Calculated properties

monoclinic ordered Ga0.5Al0.5P0.25As0.75 in Cm (+2% strain applied along the [100] axis) was studied in DFT-PBEsol, where its electron effective mass m* equals 0.08 mₑ. Nb7Ni6 in R-3m was studied in SevenNet-0 (machine-learned potential), where its cell volume per atom equals 14.7 Å^3/atom.